According to r2SCAN on HSE06 geometries, a Mg dopant on an In site in bixbyite indium oxide (charge +1, spin 1, on the In site with 6 O at a mean 2.19 Å, about C1 symmetry, nucleus: In with 5 O at 2.08 to 2.20 Å, 2.53 Å from the atom with the most spin) (remark: a lower, rearranged state exists) has a quadrupolar coupling constant C<sub>Q</sub> of ¹¹⁵In of -124 MHz and a net spin within the atom's Voronoi cell of -0.006 electrons.